Simulation summary

When Ga2AlN3 (space group I-4m2) (-2.25% biaxial strain in the (110) plane, other dimensions held) is calculated with DFT (PBEsol), the E_strained − E_unstrained is 16.74 meV per atom and the mean in-plane stress (negative in compression) is -10.59 GPa.
When GdScO3 (space group Pnma) (+3% uniaxial strain along [100], other dimensions held) is calculated with rigid-ion Morse (force field), the E_strained − E_unstrained is 10.35 meV per atom and the uniaxial stress (tension positive) is 8.421 GPa.
We ran DFT (PBEsol) on CdZnSeTe (space group P3m1) (-3% biaxial strain in the (0001) plane) and found that its E_strained − E_unstrained is 14.38 meV per atom and its mean in-plane stress (negative in compression) is -2.812 GPa.
When RhVZn (space group P4/nmm, tetragonal) (-2% biaxial strain in the (001) plane) is calculated with hybrid DFT (HSE06), the E_strained − E_unstrained is 10.95 meV per atom and the mean in-plane stress (negative in compression) is -6.562 GPa.